r2SCAN on r2SCAN+rVV10 geometries predicts that intact adsorbed HNMe2 on pristine am-InGaZnO₄ surface (adsorbed at an areal density of 0.86/nm²) (remark: one small patch, and a learned potential made the glass) has a vacuum-level shift upon adsorption (vs. the adsorbate-free surface) of -0.94 eV.
DD-PBE0 on HSE06 geometries gives a carbon self-interstitial (Cᵢ) in diamond (carbon) (charge +1, spin 1/2, about D2 symmetry, nucleus: C with 3 C at 1.28 to 1.41 Å, part of the defect and with the most spin, mean of 2 alike) an isotropic ¹³C hyperfine coupling constant of 31.0 MHz, a dipolar part of the ¹³C hyperfine interaction, (A∥ − A_iso)/2 of 43.0 MHz and a Voronoi atomic spin population ρ of 0.345 electrons.